DFT results

Compound, Space group, Case, Functional, DOS within ~0.2 eV of E_F [states/eV per atom]
plutonium(010) surface, "Fddd, no. 70", 12.4 Å film, DFT-r2SCAN, 2.349
WV8(101) surface, "I4/mmm, no. 139", 11.3 Å film, SG4, 1.335